First-principles data

[r²SCAN on r²SCAN+rVV10 geometries] (0001)-oriented wurtzite-phase ZnO, surface-hydroxylated to 5.6 bridging OH groups/nm², surface Zn atom (bonded to 3 O, and to O of the adsorbate; 1.2 Å below the adsorbate-free surface's top heavy atom) beside reacted EtOH (split into C2H5O (on Zn) and H (on O)), adsorption density 0.92 nm⁻² (remark: the slab has an unscreened polarization field; other products may be lower): ground-state QTAIM charge of Zn = 1.29 e, Zn Bader charge (core-hole state, incl. hole charge) = 1.87 e
[r²SCAN on r²SCAN+rVV10 geometries] bare a-InGaZnO4, surface Zn atom (bonded to 3 O, and to F of the adsorbate; 1.6 Å below the adsorbate-free surface's top heavy atom) beside intact adsorbed WF6, adsorption density 0.86 nm⁻² (remark: one small patch, and a learned potential made the glass; partly dissociated, with a bond stretched by over 18%; a bond of the surface opens): ground-state QTAIM charge of Zn = 1.38 e, Zn Bader charge (core-hole state, incl. hole charge) = 1.98 e